DFT results

LuYAl2O6 (R32)
functional: PBEsol
E_form: -3.4 eV/atom